Calculations on an O vacancy with one H 3.9 Å away (charge 0; as H on metal; the missing O was bonded to 1 In and 2 Ga; the metals nearest to the vacant site are Ga at 1.8 Å, In at 1.8 Å, Ga at 2.3 Å, In at 3.3 Å and Ga at 3.5 Å) in amorphous In-Ga mixed oxide with a molar In-to-Ga ratio of 1:5 with hybrid DFT (HSE06) (remark: not checked against measurements; a learned potential made the glass; a separate and much higher structure than the next lower charge's) yield an energy relative to the mean of the two neighbouring charge states (positive if this form is never stable) of 2.35 eV.
Calculations on an O vacancy with one H 2.5 Å away (charge 0; as H on metal; the missing O was bonded to 2 Ga and 1 Zn; the metals nearest to the vacant site are Ga at 1.7 Å, Ga at 1.8 Å, Zn at 2.4 Å, Ga at 2.9 Å and Ga at 3.1 Å) in amorphous Ga-Zn mixed oxide with a molar Ga-to-Zn ratio of 5:1 with hybrid DFT (HSE06) (remark: not checked against measurements; a learned potential made the glass) yield an energy relative to the mean of the two neighbouring charge states (positive if this form is never stable) of 2.28 eV.
With hybrid DFT (HSE06), we obtain for an O vacancy holding one H (charge 0; as H on metal; the missing O was bonded to 3 In; nearest metals In at 2.0 Å, In at 2.1 Å, Ga at 2.4 Å, In at 2.6 Å and Ga at 3.1 Å) in amorphous In-Ga-Zn-O (In:Ga:Zn = 2:3:1) (remark: not checked against measurements; a learned potential made the glass; a separate and much higher structure than the next lower charge's; it may ionize in a larger cell) an energy relative to the mean of the two neighbouring charge states (positive if this form is never stable) of 2.13 eV.
With hybrid DFT (HSE06), we obtain for interstitial H (charge 0; as H on metal; nearest metals In at 2.4 Å, Zn at 2.7 Å, Zn at 2.8 Å, Zn at 3.0 Å and In at 3.1 Å) in amorphous In-Ga-Zn-O (In:Ga:Zn = 3:1:2) (remark: not checked against measurements; a learned potential made the glass; the structure isn't a minimum in HSE06) an energy relative to the mean of the two neighbouring charge states (positive if this form is never stable, counting only the hydride at -1) of 2.37 eV.
Calculations on an O vacancy holding one H (charge 0; as H on metal; the missing O was bonded to 4 Zn; nearest metals Zn at 1.8 Å, Zn at 2.2 Å, Zn at 2.8 Å, Zn at 2.9 Å and In at 3.4 Å) in amorphous In-Ga-Zn-O (In:Ga:Zn = 1:3:6) with hybrid DFT (HSE06) (remark: not checked against measurements; a learned potential made the glass; it may ionize in a larger cell) yield an energy relative to the mean of the two neighbouring charge states (positive if this form is never stable) of 1.31 eV.
With hybrid DFT (HSE06), we obtain for an O vacancy with one H 3.9 Å away (charge 0; as H on metal; the missing O was bonded to 1 In and 2 Ga; the metals nearest to the vacant site are Ga at 1.4 Å, In at 2.2 Å, In at 2.5 Å, In at 2.6 Å and In at 3.6 Å) in amorphous In-Ga mixed oxide with a molar In-to-Ga ratio of 3:1 (remark: not checked against measurements; a learned potential made the glass) an energy relative to the mean of the two neighbouring charge states (positive if this form is never stable) of 1.41 eV.
With hybrid DFT (HSE06), we obtain for an O vacancy holding one H (charge 0; as H on metal; the missing O was bonded to 3 In and 1 Zn; nearest metals Zn at 1.8 Å, In at 2.2 Å, In at 2.4 Å, In at 2.4 Å and Ga at 3.7 Å) in amorphous InGaZnO4 (remark: not checked against measurements; a learned potential made the glass; a separate and much higher structure than the next lower charge's; it may ionize in a larger cell) an energy relative to the mean of the two neighbouring charge states (positive if this form is never stable) of 1.81 eV.
Calculations on an O vacancy holding one H (charge 0; as H on metal; the missing O was bonded to 3 Ga; nearest metals Ga at 1.8 Å, Ga at 2.3 Å, Ga at 2.8 Å, Ga at 3.1 Å and Ga at 3.6 Å) in amorphous Ga2O3 with hybrid DFT (HSE06) (remark: not checked against measurements; a learned potential made the glass) yield an energy relative to the mean of the two neighbouring charge states (positive if this form is never stable) of 1.05 eV.
With hybrid DFT (HSE06), we obtain for an O vacancy with one H 3.5 Å away (charge 0; as H on metal; the missing O was bonded to 1 In, 1 Ga and 2 Zn; the metals nearest to the vacant site are In at 1.7 Å, In at 2.2 Å, In at 2.3 Å, Zn at 2.9 Å and Ga at 3.4 Å) in amorphous In-Ga-Zn-O (In:Ga:Zn = 4:2:3) (remark: not checked against measurements; a learned potential made the glass) an energy relative to the mean of the two neighbouring charge states (positive if this form is never stable) of 1.20 eV.
Calculations on an O vacancy (charge +1; the missing O was bonded to 2 In, 1 Ga and 1 Zn; nearest metals Zn at 1.9 Å, Ga at 2.0 Å, In at 2.5 Å, In at 2.7 Å and Ga at 3.2 Å) in amorphous In-Ga-Zn-O (In:Ga:Zn = 4:1:1) with hybrid DFT (HSE06) (remark: not checked against measurements; a learned potential made the glass; the structure isn't a minimum in HSE06) yield an energy relative to the mean of the two neighbouring charge states (positive if this form is never stable) of 1.63 eV.